Simulation summary

1. orthorhombic TlInZnSiTe4 (I222), +1.5% uniaxial strain along [100], other dimensions held: SevenNet-l3i5 (machine-learned potential) (remark: without LO-TO splitting) maximum zone-center phonon frequency (no LO-TO splitting) 326 1/cm
2. InAl3Sb2P2 (P3m1), +0.5% uniaxial strain along [1-100]: DFT-HSE06 calculated energy band gap 0.8 eV
3. wurtzite AlN (P63mc), -3.6% biaxial strain in the (10-10) plane, other dimensions held: DFT-r2SCAN energy relative to the unstrained structure 46.10 meV/atom, average of the two in-plane principal stresses (tension taken as positive) -20.66 GPa
4. BeCdGe2As4 (I-4): PET-OMAD-S (machine-learned potential) Voigt–Reuss–Hill shear modulus 33.87 GPa, Young's modulus (Voigt–Reuss–Hill average) 86.35 GPa, elastic stiffness constant C11 94.76 GPa, elastic stiffness constant C12 48.99 GPa, elastic stiffness constant C13 48.24 GPa, elastic stiffness constant C33 94.33 GPa
5. orthorhombic Hf-Zr-Pt-Zn compound Hf2ZrPt3Zn3 (Amm2): DFT-PBEsol formation enthalpy -0.8 eV per atom
6. trigonal Ba3OS2 (P-3m1): DFT-PBEsol calculated energy band gap 2.0 eV
7. Pb5SSe3Te (I4mm), -0.75% uniaxial strain along [001]: DFT-HSE06 calculated energy band gap 0.8 eV
8. cubic Rb4AuCl3 (rubidium gold chloride) (Pm-3m): DFT-PBEsol mean atomic volume 36 Å3/atom